r2SCAN meta-GGA gives the Ag_{Cd} defect in wurtz-stannite Cu2CdSiS4 (1 in every 4 substituted) an a of 7.592 angstrom, a lattice parameter b of 6.429 angstrom, a c-axis lattice parameter of 6.242 angstrom, a mean distance between the dopant and its 4 nearest neighbours of 2.537 angstrom and a ΔV/V (per-atom volumes) of -0.359 %.
r2SCAN meta-GGA predicts that the Pd_{Pt} defect in Pt2NiAl3 (P-4m2, tetragonal) (1 in every 8 substituted) has an a of 4.067 angstrom, a c-axis lattice parameter of 5.967 angstrom, a mean distance between the dopant and its 8 nearest neighbours of 2.526 angstrom and a ΔV/V (per-atom volumes) of -0.066 %.